Calculated properties

According to PBEsol at r²SCAN's lattice, a hydrogen–calcium defect pair (H<sub>i</sub>–Ca<sub>Al</sub>) in w-aluminum nitride (q = 0, point group Cs) has a bond length H-N (at the defect) of 1.039 Å and a distance H···N (to the nearest acceptor that the defect's H faces) of 2.098 Å.